Computed values

r²SCAN+rVV10 predicts that the reaction W-O + HF → W-F + H-O of one molecule with one W-O bond in amorphous WO3 (at one 1.69 Å bond picked as typical, with the attacked W bonded to 6 O, and the leaving O to 1 W, with the molecule beside it, before it reacts) (remark: a learned potential made the glass; its cells are open ones, with large voids) has a distance from the attacked W to the leaving O of 1.71 Å, a distance from the attacked W to the molecule's F of 4.39 Å, a distance from the molecule's F to the transferred H of 0.95 Å and a distance from the leaving O to the transferred H of 1.87 Å.